DFT results

Compound & Symmetry & System & Functional & Remark & Result \\
\hline
Zn7S2Te5 & R3m & - & r²SCAN & - & cell parameter a 4.189 Å; cell parameter along the c axis 71.66 Å \\
Sc3AlN4 & Pmmn & - & HSE & - & formation enthalpy -1.9 eV atom⁻¹ \\
Sr2MgAu & - & (110) slab, with a thickness of about 8 Å, orientation given in the ordered crystal's own axes & v2-sregTM & - & calculated band gap 0.0 eV \\
MoN & P63/mmc & - & rVV10 & - & density of states N(E) averaged over approximately E_F ± 0.4 eV 0.448 states/eV per atom \\
Sn4Ge5Si7 & P3m1 & C substituting for Si (site 5 of 7), 1 in 21 & r²SCAN & - & cell parameter a 4.051 Å; cell parameter along the c axis 26.88 Å; ⟨d⟩ from the doped site to its 4 NNs 2.129 Å; change in cell volume per atom -2.048 % \\
TeSe2 & C2/m & - & r2SCAN+D3(BJ) & - & harmonic mean of the directional hole effective masses 0.142 m_e \\
Al6PAs5 & C2 & - & GGA-PBEsol & - & calculated band gap 1.3 eV \\
Y3ScO6 & R-3 & Ga_{Sc} center (site 1 of 2), 1/4 substitution & HSE & - & ΔE_sub 4.5 eV \\
Co3Si & P6_3/mmc & Ti_{Si} center, 1/6 substitution & optB88-vdW & - & density of states N(E) averaged over approximately E_F ± 0.4 eV 1.294 states/eV per atom \\
Ba2BO3Br & P-3m1 & Ge substituting for B, 1 in 6 & GW (G₀W₀@r2SCAN) & - & calculated ε(lowest unoccupied) − ε(highest occupied) 2.695 eV \\
FePd2O6 & - & Ni_{Pd} center in a sheet, 1/8 substitution & r²SCAN & doubtful: the cells may be in different spin or electronic states, so their differences needn't come from the stated change & workfunction 7.2 eV \\
ordered Hf0.5Zr0.5O2 & I4_1/a & - & GGA-PBEsol & - & cell parameter a 5.048 Å; cell parameter along the c axis 10.31 Å \\
SrCa5Zn4Ga2 & P3m1 & - & r²SCAN & - & density 3.783 g/cm^3; average nearest-neighbor distance 3.159 Å; cell parameter a 5.223 Å; cell parameter along the c axis 12.80 Å; average distance from Ca to its 8 nearest neighbors 3.194 Å; average distance from Sr to its 8 nearest neighbors 3.227 Å \\
Hf2Zn3Ga & Pmm2 & neutral Hf vacancy (next to 2 Ga, 2 Hf and 10 Zn), 36-atom cell & GGA-PBEsol & - & density of states N(E) averaged over approximately E_F ± 0.4 eV 0.465 states/eV per atom \\
ordered In0.25Ga0.75P0.75As0.25 & Cm & Sb_{P} center (site 2 of 4), 1/12 substitution & rMS-RPBEl & doubtful: it includes the strain energy of another functional's geometry & ΔE_sub 0.8 eV \\
FrRbK2Br2Cl2 & P2/m & - & r²SCAN & - & average distance from Cl to its 6 nearest neighbors 3.383 Å; average distance from Br to its 6 nearest neighbors 3.381 Å \\